DFT (r2SCAN) gives a (111)-oriented surface of DyIn3O6 (dysprosium indium oxide) (space group I212121, no. 24) a surface energy of 1.02 J/m2.
hybrid DFT (HSE06) predicts that Ac4BaP4S (space group I4/m, no. 87) has a calculated least direct gap of 1.04 eV and a calculated band gap with spin-orbit coupling of 0.78 eV.
r2SCAN+rVV10 predicts that Ba4NiO6 (barium nickel oxide) (space group R-3c, no. 167) has a volume of 16.6 Å³/atom.
DFT (r2SCAN) predicts that intermetallic ThAu2InAl (space group P4/nmm, no. 129) has a volume of 21.8 Å³/atom.
DFT (r2SCAN) predicts that Li2Ni5H3 (lithium nickel hydride) (space group I4/mmm, no. 139) has a shear modulus of 57 GPa and a Young's modulus of 141 GPa.
r2SCAN+rVV10 gives Al4AsP3 (space group P63mc) a density of 2.73 g/cm³, an energy above competing phases of 8 meV/atom and a cohesive energy of 4.28 eV/atom.
the study of a defect in HSE06 (with r2SCAN's lattice and size correction) predicts that an oxygen atom occupying a nitrogen lattice site (O_N) in YWN3 (yttrium tungsten nitride) (space group C2/c, no. 15) has a O's donor level below the conduction-band bottom, by HSE06 of 0.55 eV and a defect's deepest level by HSE06, from the nearer band edge of 0.55 eV.
rev-vdW-DF2 predicts that Cs2La2S3 (space group R-3m) has a formation energy of -1.76 eV/atom.
DFT (r2SCAN) gives a (1-11)-oriented surface of LiSr15O32 (space group Cm, no. 8) a surface energy of 0.55 J/m2.
DFT (r2SCAN) gives CoNiAlSi (cobalt nickel aluminum silicide) (space group F-43m, no. 216) a largest atomic moment of 0.86 μB, a magnetisation of 0.00 T, a size of the spin polarisation at Fermi level of 0.00 % and a lead of parallel spins over the best other order of -23 meV per magnetic atom.
r2SCAN+DMFT on the frontier bands at 600 K, paramagnetic gives copper peroxide (space group Pbca, no. 61) (bands: r2scan, kelvin: 600) a paramagnet's gap by DMFT on the frontier bands of 1.4 eV and a paramagnet's lasting local moment along one axis by DMFT on the frontier bands of 1 μB.
r2SCAN, harmonic gives LaIrO3 (space group Pnma) a lowest optical phonon at Γ (negative if imaginary) by r2SCAN of 68 cm⁻¹, a highest phonon at Γ without the LO shift by r2SCAN of 628 cm⁻¹, a lowest phonon among the waves that double the cell (negative if imaginary) by r2SCAN of 40 cm⁻¹, a most imaginary phonon (negative, or 0 if there is none) by r2SCAN of 0 cm⁻¹, a top of the phonon spectrum by r2SCAN of 628 cm⁻¹ and a mean phonon frequency by r2SCAN of 309 cm⁻¹.
DFT (r2SCAN) gives Mo2ReGeSi5 (space group I4mm) a formation energy of -0.31 eV/atom.
DFT (r2SCAN) predicts that Hf4Y3KSb2Te2O24 (space group P-3, no. 147) has a net magnetic moment of 0.00 μB/atom.
hybrid DFT (HSE06) gives Al2PI2Br (space group I-42d) a calculated least direct gap of 3.20 eV.
G₀W₀@r2SCAN predicts that baddeleyite-type scandium oxyfluoride (start: r²SCAN) has a least direct gap by G0W0 from r2SCAN of 7.58 eV and an excess of the least direct gap over the band gap by G0W0 from r2SCAN of 0.12 eV.
DFT (r2SCAN) predicts that Fe7Si (iron silicide) (space group Pm-3, no. 200) has a volume of 11.8 Å³/atom.
DFT (r2SCAN) predicts that a (10-1)-oriented surface of intermetallic Sr3CaPt2 (space group C2/m, no. 12) has an adsorption energy of C by r2SCAN of 3.37 eV, an adsorption energy of CH3 by r2SCAN of 0.44 eV and an adsorption energy of C less that of CH3 by r2SCAN of 2.92 eV.
DFT (r2SCAN) predicts that Sn2Zr3ON (space group P2/m, no. 10) has a net magnetic moment of 0.00 μB/atom.
DFT (r2SCAN) gives the (20-3) surface of Pr4Cu2Te3 (space group C2/m) a surface energy of 0.61 J/m2.
DFT (r2SCAN) predicts that half-Heusler HfNiSn (space group F-43m) has a bulk modulus of 138 GPa.
DFT (r2SCAN) gives Mg6Ni13Rh3Si7 (magnesium nickel rhodium silicide) (space group R3m, no. 160) a formation energy of -0.55 eV/atom.
vdW-DF-cx gives Sc2TaS6 (space group R-3) a density of 4.19 g/cm³, an energy above competing phases of 121 meV/atom and a states at Fermi level of 0.36 per eV per atom.
r2SCAN+U predicts that a (130)-oriented surface of Ti4O5 (titanium oxide) (space group I4/m, no. 87) has an adsorption energy of H2O on a metal or metalloid ion of -0.76 eV, an adsorption energy of NH3 on a metal or metalloid ion of -0.87 eV and an adsorption energy of H2O on a metal or metalloid ion less that of NH3 of 0.11 eV.